compound & symmetry & system & method & result & experimental value \\
\hline
Sc$_{3}$Hf$_{2}$N$_{4}$ & #166 & ε_[0001] = +0.5%, uniaxial & HSE06 & DOS within ~0.2 eV of E$_{F}$ 0.242 states/eV per atom; E$_{strain}$ 0.294 meV per atom; applied uniaxial stress (σ > 0 for tension) 1.480 GPa & - \\
CeSF & P4/nmm & - & PBEsol & ρ 6.111 g/cm³; mean nearest-neighbour (NN) spacing 2.634 angstrom; a-axis length 3.882 angstrom; c 6.896 angstrom; mean distance between the cerium site and the 4 closest atoms 2.529 angstrom & density = 5.62 g/cm³ (tetragonal PbFCl type, 298 K, directly measured, not X-ray), a = 4 Å (PbFCl type, X-ray powder diffraction) \\
Ba$_{2}$Ag$_{3}$Se$_{2}$S$_{2}$ & #139 & - & PET-MAD-S 1.6 (machine-learned potential) & bulk modulus B$_{0}$ 44 GPa & - \\
LaCuSb$_{2}$O$_{7}$Cl & #123 & - & HSE12s & calculated band gap 0.0 eV & - \\